transition-state theory on HSE06-D3(BJ)//r2SCAN+rVV10 gives the reaction HCOOH → O2CH* + H* (by O-H scission, opening one of the surface's Si-O bonds) on methylated amorphous SiO2 (a model of SiOCH), with 2.8 Si-CH3 and 1.4 OH per nm² (1.45 nm² cell, gas at 10 Pa) (remark: r2SCAN+rVV10 missed its lab check on sticking probabilities; one patch of a glass that a learned potential made; the slab may have a lower form; with estimated vibrations) a log10 of the forward rate constant from the adsorbed state (s⁻¹) at 250 °C of -5.1.
transition-state theory on HSE06-D3(BJ)//r2SCAN+rVV10 predicts that the reaction Ru(acac)2(CO)2 → Ru(acac)2(CO)* + CO (Ru(acac)2(CO)2 = bis(acetylacetonato)dicarbonylruthenium) on β-Si₃N₄(0001) surface with OH and NH densities of 6.0 and 6.0 nm⁻², respectively (1.50 nm² surface unit cell, gas-phase pressure of 10 Pa) (remark: r2SCAN+rVV10 missed its lab check on sticking probabilities; a lower path may exist; the saddle may be that of another motion; the slab has a lower form; with estimated vibrations) has a log10 of the forward rate constant from the adsorbed state (s⁻¹) at 250 °C of -4.8.
transition-state theory on optB88-vdW//r2SCAN+rVV10 predicts that the reaction HfCl4 → HfCl3* + Cl* on amorphous HfO₂ surface with an OH density of 6.7 nm⁻² (1.19 nm² surface unit cell, gas-phase pressure of 10 Pa) (remark: r2SCAN+rVV10 missed its lab check on sticking probabilities; one patch of a glass that a learned potential made) has a log10 of the forward rate constant from the adsorbed state (s⁻¹) at 250 °C of 6.0.
transition-state theory on optB88-vdW//r2SCAN+rVV10 predicts that the reaction HfCp(NMe2)3 → Hf(C5H5)(NMe2)2* + NMe2* (HfCp(NMe2)3 = (cyclopentadienyl)tris(dimethylamido)hafnium) at a full inhibitor layer of HCOOH (bound by HCOOH → CHO2* + ½ H2; 7.6 per nm²), less one molecule per cell, on bare (0001) face of ruthenium (1.57 nm² surface unit cell, gas-phase pressure of 10 Pa) (remark: not checked against measurements; an unconfirmed saddle; the inhibitors move aside, over an unknown barrier; with estimated vibrations) has a log10 of the forward rate constant from the adsorbed state (s⁻¹) at 250 °C of -11.0.
transition-state theory on optB88-vdW//r2SCAN+rVV10 gives the reaction MoCl5 → MoCl5* (between the inhibitors) at a full inhibitor layer of 1-hexyne (bound by BuCCH → C6H9* + ½ H2; 5.9 per nm²), less one molecule per cell, on bare (110) face of molybdenum (1.54 nm² surface unit cell, gas-phase pressure of 10 Pa) (remark: not checked against measurements; from a constrained structure, not a true saddle; the adsorbed precursor is ionized, so this holds only at about one per cell; the top may be a constrained point on the way into the layer; with estimated vibrations) a log10 of the forward rate constant from the adsorbed state (s⁻¹) at 400 °C of 6.6.
transition-state theory on optB88-vdW//r2SCAN+rVV10 predicts that the reaction MoO2Cl2 → MoOCl2* + O* on bare NiAl(110) (0.92 nm² cell, gas at 10 Pa) (remark: r2SCAN+rVV10 missed its lab check on sticking probabilities; a structure isn't fully relaxed; other bonds change too; with estimated vibrations) has a log10 of the forward rate constant from the adsorbed state (s⁻¹) at 250 °C of 6.1.
transition-state theory on optB88-vdW//r2SCAN+rVV10 predicts that the reaction [C2H3O2]* + Hf(NEtMe)4 → NEtMe* + [C2H3O2]Hf(NEtMe)3* (Hf(NEtMe)4 = tetrakis(ethylmethylamido)hafnium) at a full inhibitor layer of acetic acid (bound by AcOH → C2H3O2* + ½ H2; 7.4 per nm²) on bare (110) face of tungsten (1.48 nm² surface unit cell, gas-phase pressure of 10 Pa) (remark: not checked against measurements; a surface atom is drawn up, over an unknown barrier; from a constrained structure, not a true saddle; with estimated vibrations) has a log10 of the forward rate constant from the adsorbed state (s⁻¹) at 250 °C of -66.6.
transition-state theory on optB88-vdW//r2SCAN+rVV10 predicts that the reaction BuCHCH2 → C6H11* + H* (by C-H scission, with the H going to the surface's N; BuCHCH2 = 1-hexene) on clean TiN(100) surface (1.16 nm² surface unit cell, gas-phase pressure of 10 Pa) (remark: r2SCAN+rVV10 missed its lab check on sticking probabilities; crowded by its periodic images; with estimated vibrations) has a log10 of the forward rate constant from the adsorbed state (s⁻¹) at 250 °C of 2.7.
transition-state theory on HSE06-D3(BJ)//r2SCAN+rVV10 predicts that the reaction BuSH → SBu* + H* (by S-H scission; BuSH = butanethiol) on amorphous TiO₂ surface with an OH density of 4.1 nm⁻² (1.46 nm² surface unit cell, gas-phase pressure of 10 Pa) (remark: r2SCAN+rVV10 missed its lab check on sticking probabilities; one patch of a glass that a learned potential made; with estimated vibrations) has a log10 of the forward rate constant from the adsorbed state (s⁻¹) at 250 °C of 8.5.
transition-state theory on rev-vdW-DF2//r2SCAN+rVV10 gives the reaction Ru(tmm)(CO)3 → C7H5O3Ru* + H* (by C-H scission; Ru(tmm)(CO)3 = tricarbonyl(trimethylenemethane)ruthenium) at a full inhibitor layer of aniline (bound by aniline → C6H6N* + ½ H2; 2.0 per nm²), less one molecule per cell, on bare (0001) face of cobalt (1.47 nm² surface unit cell, gas-phase pressure of 10 Pa) (remark: not checked against measurements; from a constrained structure, not a true saddle; other bonds change too; the inhibitors move aside, over an unknown barrier; the top may be a constrained point on the way into the layer; with estimated vibrations) a log10 of the forward rate constant from the adsorbed state (s⁻¹) at 250 °C of 4.2.
transition-state theory on rev-vdW-DF2//r2SCAN+rVV10 predicts that the reaction Ru(tmm)(CO)3 → Ru(tmm)(CO)2* + CO (Ru(tmm)(CO)3 = tricarbonyl(trimethylenemethane)ruthenium) at a full inhibitor layer of butanethiol (bound by BuSH + OH* → C4H9S* + H2O; 3.8 per nm²) on disordered RuO₂ on Ru(0001) with an OH density of 3.8 nm⁻² (ruthenium native-oxide model) (1.57 nm² surface unit cell, gas-phase pressure of 10 Pa) (remark: not checked against measurements; a higher saddle may lie on the way; from a constrained structure, not a true saddle; its electronic state is in doubt; one patch of a glass that a learned potential made; other bonds change too; the true top may be higher; with estimated vibrations) has a log10 of the forward rate constant from the adsorbed state (s⁻¹) at 250 °C of -17.8.
transition-state theory on HSE06-D3(BJ)//r2SCAN+rVV10 gives the reaction H2 → H* + H* on Cu2O(100) with 5.6 bridging OH per nm² (a model of copper's native oxide) (1.43 nm² cell, gas at 10 Pa) (remark: r2SCAN+rVV10 missed its lab check on barriers; a higher saddle may lie on the way; a lower path may exist; with estimated vibrations) a log10 of the forward rate constant from the adsorbed state (s⁻¹) at 250 °C of -5.1.
transition-state theory on HSE06-D3(BJ)//r2SCAN+rVV10 predicts that the reaction Si-H* + HfCp(NMe2)3 → Si-NMe2* + HfH(C5H5)(NMe2)2 (HfCp(NMe2)3 = (cyclopentadienyl)tris(dimethylamido)hafnium) on Si(100)-(2×1), with one H on each dimer atom (1.18 nm² cell, gas at 10 Pa) (remark: r2SCAN+rVV10 missed its lab check on sticking probabilities; a lower path may exist; with estimated vibrations) has a log10 of the forward rate constant from the adsorbed state (s⁻¹) at 250 °C of 1.8.
transition-state theory on optB88-vdW//r2SCAN+rVV10 gives the reaction O-[C3H9Si]* + MoO2Cl2 → O-MoOCl2(O[C3H9Si])* at a full inhibitor layer of (dimethylamino)trimethylsilane (bound by SiMe3(NMe2) + H* → SiC3H9* + C2H7N; 2.5 per nm²) on a-Si₂N₂O surface with 1.7 NH₂ nm⁻², 3.4 OH nm⁻² and 3.4 NH nm⁻² (1.18 nm² surface unit cell, gas-phase pressure of 10 Pa) (remark: not checked against measurements; its edge-sharing tetrahedra may be unusually reactive; one patch of a glass that a learned potential made; the slab has a lower form; with estimated vibrations) a log10 of the forward rate constant from the adsorbed state (s⁻¹) at 400 °C of -1.9.
transition-state theory on optB88-vdW//r2SCAN+rVV10 gives the reaction Ru(PhEt)(Et-chd·H)* + H2 → RuH(PhEt)(Et-chd·H)* + H* (with that H on an atom that held the fragment) on OH-terminated amorphous Al₂O₃ (7.2 groups/nm²) bearing O-Ru(PhEt)(Et-chd·H)* formed from Ru(PhEt)(Et-chd) and O-H* (1.11 nm² surface unit cell, gas-phase pressure of 10 Pa) (remark: not checked against measurements; a lower path may exist; one patch of a glass that a learned potential made; the adsorbed and transition states count from slightly different forms of the surface; the reference surface relaxed to a lower form; the slab has a lower form; the surface rearranged as it relaxed; with estimated vibrations) a log10 of the forward rate constant from the adsorbed state (s⁻¹) at 250 °C of 3.3.
transition-state theory on rev-vdW-DF2//r2SCAN+rVV10 predicts that the reaction [C4H7O]* + Hf(NMe2)4 → NMe2* + [C4H7O]Hf(NMe2)3* (Hf(NMe2)4 = tetrakis(dimethylamido)hafnium) at a full inhibitor layer of butanal (bound by butanal → C4H7O* + H*; 3.8 per nm²) on bare C54-TiSi2(001) (1.57 nm² cell, gas at 10 Pa) (remark: not checked against measurements; from a constrained structure, not a true saddle; the slab has a lower form; with estimated vibrations) has a log10 of the forward rate constant from the adsorbed state (s⁻¹) at 250 °C of -8.8.